Compound, Space group, Case, Functional, Result
W2CoIr3, R-3m, on the lattice of Nb2CoIr3, HSE06, lowest Γ-point phonon frequency excluding acoustic modes (imaginary reported as negative) -107.0 cm^-1
HfN, P-62m, -, r2SCAN, DOS within ~0.2 eV of E_F 0.533 states/eV per atom
Au2AgCu, Cmmm, -, PBEsol, lowest Γ-point phonon frequency excluding acoustic modes (imaginary reported as negative) 38.67 cm^-1; electron-phonon interaction constant lambda 0.180; electron mean free path at 300 K 31.92 nm
Ca4Cl5F3, Pm, -, PBEsol, B_0 32 GPa